Within r2SCAN + SOC, Ca5Al2Sb6 [Pbam] (remark: The undoped crystal's own electrons and holes change the coefficient by 10 μV/K or more up to 10¹⁹ per cm³ at 600 K and up to 10²⁰ at 900 K, and the second set's often at heavier doping and lower temperature too. Those values hang on the gap, and on giving electrons and holes the same relaxation time. r2SCAN usually makes a gap too narrow. HSE06 gives these bands a gap of 0.55 eV) is found to have a S (undoped, 600 K) of 1 μV/K.
SrLa4ON4 [I4/m, #87] was studied in HSE06 + SOC, where its intrinsic Seebeck coefficient along the a axis at 600 K equals -1056 μV/K, its intrinsic Seebeck coefficient along the a axis at 900 K equals -760 μV/K, its intrinsic S_cc(600 K) equals 111 μV/K and its intrinsic S_cc(900 K) equals 44 μV/K.
Within HSE06 + SOC, BaBi2O5 [Cmcm, #63] is found to have an intrinsic Seebeck coefficient along the a axis at 600 K of 19 μV/K and an intrinsic Seebeck coefficient along the a axis at 900 K of 11 μV/K.
Within HSE06 + SOC, Ba3Ga2Sb4 [C2/m] is found to have an intrinsic Seebeck coefficient along the least conductive principal axis at 300 K of -6 μV/K.
Sr4AsNTe [Cmcm, #63] was studied in r2SCAN + SOC (remark: The undoped crystal's own electrons and holes change the coefficient by 10 μV/K or more up to 10¹⁹ per cm³ at 900 K, and the second set's often at heavier doping and lower temperature too. Those values hang on the gap, and on giving electrons and holes the same relaxation time. r2SCAN usually makes a gap too narrow. HSE06 gives these bands a gap of 1.13 eV), where its S (undoped, 300 K) equals -298 μV/K.
Within HSE06 + SOC, LiBaSb [P63/mmc, #194] is found to have a S (undoped, 600 K) of -1 μV/K.
Within r2SCAN + SOC, half-Heusler TaCoSn [F-43m, #216] (remark: The undoped crystal's own electrons and holes change the coefficient by 10 μV/K or more up to 10¹⁸ per cm³ at 900 K, and the second set's often at heavier doping and lower temperature too. Those values hang on the gap, and on giving electrons and holes the same relaxation time. HSE06 gives these bands a gap of 1.44 eV) is found to have a S (undoped, 600 K) of -44 μV/K.
MoAl3 [C2/m, #12] was studied in r2SCAN + SOC (remark: The undoped crystal's own electrons and holes change the coefficient by 10 μV/K or more up to 10²⁰ per cm³ at 300 K, up to 10²¹ at 600 K and up to 10²¹ at 900 K, and the second set's often at heavier doping and lower temperature too. Those values, of which some even have their sign reversed, hang on the overlap, and on giving electrons and holes the same relaxation time. HSE06 gives these bands a gap of 0.08 eV), where its intrinsic Seebeck coefficient along the least conductive principal axis at 900 K equals 26 μV/K.
Within r2SCAN + SOC, Ba2Ca2As2O [I4/mmm, #139] (remark: The undoped crystal's own electrons and holes change the coefficient by 10 μV/K or more up to 10¹⁸ per cm³ at 900 K, and the second set's often at heavier doping and lower temperature too. Those values hang on the gap, and on giving electrons and holes the same relaxation time. r2SCAN usually makes a gap too narrow. HSE06 gives these bands a gap of 0.97 eV) is found to have a S (undoped, 300 K) of -128 μV/K.
ordered Bi2Te1.5Se1.5 [R3m, #160] was studied in HSE06 + SOC, where its S (undoped, 600 K) equals 8 μV/K and its S (undoped, 900 K) equals -12 μV/K.
Within HSE06 + SOC, MgP2 [Cmce, #64] is found to have a S (undoped, 600 K) of -554 μV/K.
Within r2SCAN + SOC, C6H2KN3O7 [P21/m, #11] is found to have an intrinsic thermopower along the most conductive direction at 900 K of 921 μV/K and an intrinsic Seebeck coefficient along the least conductive principal axis at 900 K of -806 μV/K.
BaP4Te2 [Pnma, #62] was studied in r2SCAN + SOC (remark: The undoped crystal's own electrons and holes change the coefficient by 10 μV/K or more up to 10¹⁸ per cm³ at 900 K, and the second set's often at heavier doping and lower temperature too. Those values hang on the gap, and on giving electrons and holes the same relaxation time. r2SCAN usually makes a gap too narrow. HSE06 gives these bands a gap of 1.64 eV), where its S (undoped, 600 K) equals -243 μV/K.
Within r2SCAN + SOC, Pb2Bi2Se5 [P-3m1, #164] (remark: The undoped crystal's own electrons and holes change the coefficient by 10 μV/K or more up to 10¹⁸ per cm³ at 300 K, up to 10¹⁹ at 600 K and up to 10²⁰ at 900 K, and the second set's often at heavier doping and lower temperature too. Those values hang on the gap, and on giving electrons and holes the same relaxation time. r2SCAN usually makes a gap too narrow. HSE06 gives these bands a gap of 0.30 eV) is found to have a S (undoped, 600 K) of 28 μV/K and a S (undoped, 900 K) of 59 μV/K.
BaAg2SiTe3S [Cm, #8] was studied in HSE06 + SOC, where its intrinsic thermopower along the most conductive direction at 600 K equals 95 μV/K and its intrinsic Seebeck coefficient along the least conductive principal axis at 600 K equals -65 μV/K.
Within HSE06 + SOC, ordered Na0.5Li1.5Si3 [Pnma, #62] is found to have a S (undoped, 900 K) of 32 μV/K.